DFT results

DFT-PBEsol gives HfMn3Ga8 (P3m1, #156) (at 1.5 GPa) a near-Fermi-level density of states (DOS, window half-width ≈ 0.4 eV) of 0.466 states/eV per atom, a spin polarization ratio near the Fermi energy of 1.41 % and a maximum atom-resolved spin moment of 3.211 μB.
DFT (r2SCAN) predicts that Y3MnAl3SiGe (P-6, #174) (no spin) has a near-Fermi-level density of states (DOS, window half-width ≈ 0.4 eV) of 0.736 states/eV per atom.
DFT (LDA) predicts that Bi2Sn3Sb6 (R3m) has a near-Fermi-level density of states (DOS, window half-width ≈ 0.4 eV) of 0.384 states/eV per atom.
DFT (r2SCAN) predicts that Nb2CN (P-3m1, #164) (+1.5% biaxial strain in the (10-10) plane) has a near-Fermi-level density of states (DOS, window half-width ≈ 0.4 eV) of 0.386 states/eV per atom, a strain energy of 9.487 meV per atom and a mean in-plane normal stress in the tension-positive convention of 9.293 GPa.